Simulation summary

[HSE06] Pb2OFCl(1 1 0) surface (space group Cmme, no. 67), 5.3 Å slab: theoretical electronic band gap = 4.1 eV
[PET-OMat-S (machine-learned potential)] SnS2(0 0 1) surface (space group Fd-3m, no. 227), 5.2 Å slab: surface energy σ = 0.3 J m-2
[PBE] Hg3SSeBr2 (space group C2, no. 5): a-axis lattice constant = 13.46 Å, length of lattice vector b = 9.560 Å, lattice parameter c = 9.559 Å, cell angle beta (conventional cell) = 134.7 deg
[PBE] rock-salt ZrN (space group Fm-3m), P substituting for N, 12.5% P: a-axis lattice constant = 4.696 Å, mean distance between the dopant and its 6 nearest neighbours = 2.485 Å, lattice volume change on a per-atom basis = 6.782 %